Simulation summary

- Li2Cu2TiS4 (space group I-42m): PET-OMat-S (machine-learned potential) heat of formation -0.92 eV per atom
- Rb2Co4Zn2O7 (space group P4_2/mnm): PBE+U total magnetic moment per atom 0.00 Bohr magnetons per atom